Calculated properties

gas-phase negative ion formation via e⁻ + C₂F₅Br → C₂F₅ + Br⁻, parent molecule: bromopentafluoroethane; ωB97M-V//ωB97X-D3(BJ) (remark: not checked against measurements); thermochemical reaction threshold ΔE(0 K): -0.34 eV
a 4-layer stack of MoS2 in AbA CaC AcA CbC stacking, sites lettered from the bottom, anions in capitals; DFT (LDA) (remark: not checked against measurements; the LDA lacks long-range dispersion); interlayer binding energy Eb per interface: 12.71 meV/Å²
amorphous InGaZnO4 of low density (5.53 g/cm³), Ga atom (neighbours O at 1.84, 1.86, 1.90 and 1.92 Å; nearest metal In at 3.04 Å; 5.0 Å from the defect) at an O vacancy (charge +1; the missing O was bonded to 1 In, 1 Ga and 1 Zn; nearest metals In at 2.3 Å, Zn at 2.3 Å, Ga at 2.6 Å, Zn at 3.2 Å and Zn at 3.4 Å); DFT-r2SCAN (remark: not checked against measurements; a learned potential made the glass; it may ionize in a larger cell; this method's Ga and In couplings were 30 to 70% too small in two measured radicals; the isotropic part lacks core polarization); isotropic average Tr(A)/3 of the ⁶⁹Ga hyperfine tensor: 78.0 MHz; principal ⁶⁹Ga hyperfine coupling constant of smallest magnitude: 76.2 MHz; principal ⁶⁹Ga hyperfine coupling constant of intermediate magnitude: 76.5 MHz; largest-magnitude principal value of the ⁶⁹Ga hyperfine tensor: 81.2 MHz
α-Al2O3 [R-3c], interstitial Ru, net spin 1 μB at charge +3 and 0 μB at charge +2, in a metastable form at charge +2; HISS (remark: from an extrapolated curve; such barriers missed their lab check, and real ones can be far lower); classical hole-capture energy barrier from the crossing of the configuration-coordinate curves, initial charge +2: 0.72 eV
gas-phase dissociation AsH2(OSiMe3) → AsH(OSiMe3) + H; PBE0-D3(BJ)//ωB97X-D3(BJ) (remark: not checked against measurements); bond dissociation energy at 0 K: 2.82 eV
amorphous In-Zn oxide (In:Zn = 1:1), In atom (neighbours O at 2.13, 2.16, 2.27 and 2.28 Å; H at 1.79 Å; nearest metal Zn at 3.11 Å; 1.79 Å from the defect) at an O vacancy holding one H (charge +1; as H on metal; the missing O was bonded to 2 In and 1 Zn; nearest metals In at 2.0 Å, Zn at 2.1 Å, In at 2.2 Å, In at 3.1 Å and Zn at 3.7 Å); DFT-r2SCAN (remark: such values missed their lab check, which had only other elements; a learned potential made the glass); ¹¹⁵In NMR quadrupolar coupling parameter C_Q: -193 MHz; EFG asymmetry parameter η: 0.75
C [Fd-3m], Al on C's site, net spin 2 μB at charge +1 and 1 μB at charge 0; DFT-r2SCAN (remark: less sure for a partly filled level; one charge would lose its carrier to a band; this method missed its lab check); E(1+/0) - E_VBM: -0.08 eV; E_CBM - E(1+/0): 4.44 eV
amorphous In-Ga-Zn oxide (In:Ga:Zn = 1:4:1), In atom (neighbours O at 2.04, 2.08, 2.15, 2.19 and 2.38 Å; nearest metal Ga at 3.11 Å; 4.35 Å from the defect) at an O vacancy (charge +1; the missing O was bonded to 1 In and 2 Ga; nearest metals Ga at 1.8 Å, Ga at 1.9 Å, In at 2.2 Å, Ga at 3.0 Å and Ga at 3.2 Å); LAK on r2SCAN geometries (remark: a learned potential made the glass; this form is never the stable one in HSE06); spin-up minus spin-down s-electron count in the atomic PAW sphere: 0.002 electrons; p-orbital spin population in the atom's PAW sphere: 0.000 electrons; spin-up minus spin-down d occupation in the atom's PAW sphere: 0.000 electrons
gaseous AsH2Me, name: methylarsine; B2GP-PLYP-D3(BJ)//ωB97X-D3(BJ); ionization energy without geometry relaxation: 9.59 eV; adiabatic ionization energy: 8.91 eV
gas-phase ion-pair formation e⁻ + PhNO2 → C6H4NO2⁺ (SMILES O=[N+]([O-])c1[c]cccc1) (rearranged) + H⁻ + e⁻, parent molecule: nitrobenzene; B2GP-PLYP-D3(BJ)//ωB97X-D3(BJ) (remark: not checked against measurements); thermochemical reaction threshold ΔE(0 K): 11.98 eV
amorphous Si₃N₄ film surface with NH₂ and NH site densities of 4.3 and 4.3 nm⁻², respectively, reaction N-H* + Ru(EtCp)(dmpd) → N-Ru(dmpd)* + EtCpH (Ru(EtCp)(dmpd) = (2,4-dimethylpentadienyl)(ethylcyclopentadienyl)ruthenium), 1.16 nm² cell; rev-vdW-DF2//r2SCAN+rVV10 (remark: r2SCAN+rVV10 missed its lab check on barriers; crowded by its periodic images; its edge-sharing tetrahedra may be unusually reactive; one patch of a glass that a learned potential made; the slab has a lower form); activation energy from the adsorbed state: 2.00 eV; apparent activation energy relative to the separated reactants: 1.17 eV
ordered Hf₀.₅Zr₀.₅O₂ [No. 7], C substitutional on O neighboring a vacant O site (C_O–Va_O), polar orthorhombic phase, Hf and Zr in alternate (001) planes, charge -1, spin 1/2, on the O site with 1 Hf and 2 Zr at a mean 2.11 Å and the O site with 2 Hf and 2 Zr at a mean 2.19 Å, about C1 symmetry, nucleus: Hf with 6 O at 2.09 to 2.29 Å and 1 C at 2.15 Å, 6.14 Å from the atom with the most spin; DD-PBE0 on HSE06 geometries (remark: this charge is never the stable one); local spin population from Voronoi analysis: 0.018 electrons